At the SevenNet-l3i5+D3(BJ) (machine-learned potential) level, MgZn2O3 (Cm) shows an energy per atom referenced to the Cmc21-ordered phase with 33% unlike pairs of -1.922 meV/atom.